We ran DFT (PBE) on orthorhombic ZrSBr [Pmmn] and found that its enthalpy of formation is -1.57 eV per atom. When Sc2O2ICl [Pmm2] is calculated with r²SCAN+D4, the enthalpy of formation is -3.06 eV per atom. When triclinic LiAs$_3$O$_4$Cl$_2$ [P1] is calculated with r²SCAN+rVV10, the enthalpy of formation is -1.38 eV per atom. We ran DFT (PBE) on tetragonal Pb$_2$YBa$_2$Li [P$\bar{4}$m2] and found that its enthalpy of formation is -0.55 eV per atom. We ran DFT (PBEsol) on LaCu2Al3 [P6/mmm] and found that its enthalpy of formation is -0.44 eV per atom. When hexagonal NbH$_2$ [P6$_3$mc] is calculated with DFT (r2SCAN), the enthalpy of formation is -0.24 eV per atom. When tetragonal IrNa$_4$Ge [I422] is calculated with DFT (r2SCAN), the enthalpy of formation is -0.07 eV per atom. We ran r²SCAN+rVV10 on orthorhombic SnIn$_2$CdTe$_4$ [I222] and found that its enthalpy of formation is -0.29 eV per atom. We ran DFT (r2SCAN) on cubic NbK$_2$SbO$_6$ [Fm$\bar{3}$m] and found that its enthalpy of formation is -2.27 eV per atom. When trigonal Pt$_2$YTe$_6$ [P$\bar{3}$m1] is calculated with rev-vdW-DF2, the enthalpy of formation is -0.63 eV per atom. When tetragonal InKCl [P4/nmm] is calculated with r²SCAN+rVV10, the enthalpy of formation is -1.29 eV per atom. When rhombohedral Ga$_2$ScFeO$_6$ [R3] is calculated with r²SCAN+U, the enthalpy of formation is -2.44 eV per atom.